First-principles data

| compound | space group | case | theory | remark | result |
|---|---|---|---|---|---|
| NbPdSi | Pnma | Pt substituting for Pd, 1 in 8 | DFT-PBEsol | - | N(E) within ~0.4 eV of E_F 0.567 states/eV per atom |
| Ta1 Ti1 | P4/nmm | - | vdW-DF3-opt1 | - | N(E) within ~0.2 eV of E_F 1.792 states/eV per atom; mean Fermi velocity ⟨v_F⟩ 3.361 10⁵ m/s |
| beta-Al2TiO5 | Cmcm | In substituting for Al, 1 in 12 | r2SCAN+rVV10 | doubtful: the cell isn't fully relaxed | substitution energy 4.6 eV |
| Ba1 La1 O5 Ti2 | P4/mmm | hafnium substitutional on barium, site fraction 1/4 | r2SCAN+D3(BJ)+SOC | - | substitution energy 4.5 eV |
| Mo2 Nb1 Pt1 | Ama2 | - | MACE-MPA-0 (machine-learned potential) | - | mean atomic volume 16 A^3/atom |
| La4PtZn3 | P4/mmm | neutral La-on-Zn antisite (14-fold site), 32-atom cell, from the pure elements | SG4 | doubtful: it includes the strain energy of another functional's geometry | formation enthalpy 0.9 eV |
| La1 Ni1 P2 Sc1 | P6₃mc | neutral lanthanum vacancy, 30 atoms per supercell | DFT-HSE06 | - | N(E) within ~0.4 eV of E_F 0.310 states/eV per atom |
| CuAg4Al4 | I4/mmm | - | DFT-PBEsol | - | N(E) within ~0.4 eV of E_F 0.296 states/eV per atom; energy of mixing ΔE_mix (reference states: Cu₅Al₄ and Ag₅Al₄, both in space group I4/mmm) 29.42 meV atom⁻¹ |